At the r2SCAN level, hexagonal strontium oxyorthosilicate (Sr3SiO5) (space group P6_3mc) shows a shear modulus of elasticity of 44 GPa and a Young's modulus E of 113 GPa.
At the r2SCAN level, CuAl3O6 (space group R-3) shows a shear modulus of elasticity of 145 GPa and a Young's modulus E of 362 GPa.
According to r2SCAN, monoclinic Fe3Ni2Te4 (space group C2/m) has a shear modulus of elasticity of 24 GPa and a Young's modulus E of 64 GPa.
At the r2SCAN+rVV10 level, Mg3SnTe2I4 (space group R-3m) shows a shear modulus of elasticity of 13 GPa and a Young's modulus E of 32 GPa.
According to r2SCAN, orthorhombic SnGaHf2B2 (space group Imm2) has a shear modulus of elasticity of 99 GPa and a Young's modulus E of 241 GPa.
At the r2SCAN+rVV10 level, rutile zinc(II) fluoride shows a shear modulus of elasticity of 33 GPa and a Young's modulus E of 91 GPa. As measured, it has a shear modulus of 39.33 GPa (rutile, 298 K, Hill average of single-crystal constants, ultrasonic pulse).
According to r2SCAN, rhombohedral InTlP2 (space group R3m) has a shear modulus of elasticity of 31 GPa and a Young's modulus E of 79 GPa.
According to r2SCAN, Rb2OsO5 (space group Pnma) has a shear modulus of elasticity of 14 GPa and a Young's modulus E of 34 GPa.
According to r2SCAN+rVV10, tetragonal Pd8GeTe (space group P-4) has a shear modulus of elasticity of 28 GPa and a Young's modulus E of 79 GPa.
At the r2SCAN+rVV10 level, tetragonal AlRh2Ni2NaKSi3 (space group P4mm) shows a shear modulus of elasticity of 30 GPa and a Young's modulus E of 74 GPa.
At the r2SCAN+rVV10 level, SbBr3 (space group R-3) shows a shear modulus of elasticity of 4 GPa and a Young's modulus E of 11 GPa.
At the r2SCAN level, monoclinic Al3W (space group C2/m) shows a shear modulus of elasticity of 110 GPa and a Young's modulus E of 267 GPa.
At the r2SCAN+rVV10 level, trigonal ZnCd2TeSe2 (space group P3m1) shows a shear modulus of elasticity of 17 GPa and a Young's modulus E of 47 GPa.
At the LDA level, triclinic Sc8MgSiS10 (space group P-1) shows a shear modulus of elasticity of 56 GPa and a Young's modulus E of 136 GPa.
At the r2SCAN level, cubic trinickel tellurate (Ni3TeO6) (space group Ia-3) shows a shear modulus of elasticity of 80 GPa and a Young's modulus E of 208 GPa.
At the r2SCAN level, tetragonal HfMgSc2As4 (space group I4/mmm) shows a shear modulus of elasticity of 59 GPa and a Young's modulus E of 146 GPa.
At the r2SCAN level, rhombohedral SmCeN2 (space group R-3m) shows a shear modulus of elasticity of 94 GPa and a Young's modulus E of 230 GPa.
According to r2SCAN, hexagonal Ta4SrO11 (space group P6_322) (without spin polarization) has a shear modulus of elasticity of 36.6 GPa and a Young's modulus E of 103 GPa.
According to r2SCAN+rVV10, monoclinic Cd3I5 (space group C2/m) has a shear modulus of elasticity of 7 GPa and a Young's modulus E of 19 GPa.
At the r2SCAN+rVV10 level, tetragonal CuLaSb2 (space group P4/nmm) shows a shear modulus of elasticity of 29 GPa and a Young's modulus E of 78 GPa.
At the r2SCAN level, monoclinic MgTl2B4O10 (space group P2_1/c) shows a shear modulus of elasticity of 85 GPa and a Young's modulus E of 219 GPa.
At the r2SCAN level, ScCo2Si2 (space group I4/mmm) shows a shear modulus of elasticity of 105 GPa and a Young's modulus E of 263 GPa.
According to r2SCAN, hexagonal Sc2GeN (space group P6_3/mmc) has a shear modulus of elasticity of 88 GPa and a Young's modulus E of 216 GPa.
At the r2SCAN level, monoclinic Ba5Zn2B4O12F2 (space group C2/c) shows a shear modulus of elasticity of 27 GPa and a Young's modulus E of 71 GPa.
At the r2SCAN level, Cr3Pt2N2 (space group P-3m1) shows a shear modulus of elasticity of 111 GPa and a Young's modulus E of 285 GPa.
At the r2SCAN level, orthorhombic PdY (space group Cmcm) shows a shear modulus of elasticity of 28 GPa and a Young's modulus E of 77 GPa.
According to r2SCAN+rVV10, Ca2As (space group I4/mmm) has a shear modulus of elasticity of 35 GPa and a Young's modulus E of 83 GPa.
At the r2SCAN level, Zr6C5O (space group C2/m) shows a shear modulus of elasticity of 173 GPa and a Young's modulus E of 414 GPa.
According to r2SCAN, cubic Ga2Ti6O (space group Fm-3m) has a shear modulus of elasticity of 60 GPa and a Young's modulus E of 159 GPa.
According to r2SCAN, triclinic Mo2CuO6 (space group P-1) has a shear modulus of elasticity of 44 GPa and a Young's modulus E of 115 GPa.
According to r2SCAN, tetragonal AlReSi (space group P4/nmm) has a shear modulus of elasticity of 182 GPa and a Young's modulus E of 430 GPa.
At the r2SCAN level, Fe6Ge2B (space group P-62m) shows a shear modulus of elasticity of 86 GPa and a Young's modulus E of 222 GPa.